Computed values

- WMoGe2Si2 in Amm2, +0.5% biaxial strain in the (001) plane: PBE a-axis length 4.665 Å, length of lattice vector b 4.670 Å, unit cell dimension c 8.058 Å, ρ_calc 9.104 g/cm^3, average distance from each atom to its closest neighbor 2.647 Å, minimum first-shell coordination distance d_min of Mo 2.661 Å
- Sr2Ga3Al5 in P2, monoclinic, pressure: 4 GPa: PBEsol a-axis length 6.074 Å, length of lattice vector b 6.093 Å, unit cell dimension c 6.198 Å, ρ_calc 4.289 g/cm^3, average distance from each atom to its closest neighbor 2.687 Å, minimum first-shell coordination distance d_min of Sr 3.237 Å
- In2GaAlO6 in P-6m2, hexagonal, (11-20) plane strained biaxially by +1.5%: PBE a-axis length 3.355 Å, unit cell dimension c 12.30 Å, ρ_calc 5.931 g/cm^3, average distance from each atom to its closest neighbor 1.997 Å, minimum first-shell coordination distance d_min of In 2.211 Å, longest In bond length in the first coordination shell 2.235 Å
- ZrSnSe4 in P-3m1, trigonal, (0001) plane strained biaxially by -1%: r2SCAN+D3(BJ) a-axis length 3.767 Å, unit cell dimension c 12.46 Å, ρ_calc 5.700 g/cm^3, average distance from each atom to its closest neighbor 2.691 Å, minimum first-shell coordination distance d_min of Se 2.686 Å, longest Se bond length in the first coordination shell 2.696 Å
- Pd3Nb2Se8 in Pbam, orthorhombic, (001) plane strained biaxially by -2%: r2SCAN a-axis length 10.79 Å, length of lattice vector b 15.08 Å, unit cell dimension c 3.611 Å, ρ_calc 6.426 g/cm^3, average distance from each atom to its closest neighbor 2.476 Å, minimum first-shell coordination distance d_min of Se 2.429 Å
- AgCuO in Cmme, orthorhombic, pressure: 2.5 GPa: PBEsol a-axis length 5.973 Å, ρ_calc 7.596 g/cm^3, average distance from each atom to its closest neighbor 1.913 Å, minimum first-shell coordination distance d_min of O 1.811 Å, longest O bond length in the first coordination shell 1.811 Å, volume change -6.714 %
- In8Te2Se5S, isolated sheet: PBEsol a-axis length 4.044 Å, length of lattice vector b 13.95 Å, average distance from each atom to its closest neighbor 2.638 Å, vertical distance between the top and bottom atoms 5.679 Å
- MoRu3 in P-6m2, hexagonal: PBE a-axis length 2.743 Å, unit cell dimension c 8.736 Å, ρ_calc 11.64 g/cm^3, average distance from each atom to its closest neighbor 2.679 Å, minimum first-shell coordination distance d_min of Mo 2.735 Å, longest Mo bond length in the first coordination shell 2.743 Å